Within r2SCAN+rVV10, Cd5ZnS5Se in P2 is found to have a calculated smallest valence-to-conduction band gap at the same k-point of 1.476 eV.
LaBiAl2O6 in I-42m (-1.5% uniaxial strain along [001]) was studied in r2SCAN, where its calculated smallest valence-to-conduction band gap at the same k-point equals 3.089 eV.
Within LAK, a sheet of NiBrI is found to have a magnetic moment per atom of 0.67 μB per atom.
Al2PSb in R3m (-0.8% biaxial strain in the (0001) plane) was studied in PBE (remark: without LO-TO splitting), where its ω_max(Γ) equals 407 1/cm.